Simulation summary

cubic Al4SbP3 (P-43m, No. 215) (+1% axial strain in the [001] direction) was studied in MACE-MPA-0+D3(BJ) (machine-learned potential), where its lowest zone-center optical phonon frequency (negative if imaginary) equals 97.40 cm-1.
Within HSE06@PBE, orthorhombic Sn2CO6 (C222, No. 21) is found to have a calculated bandgap of 3.51 eV.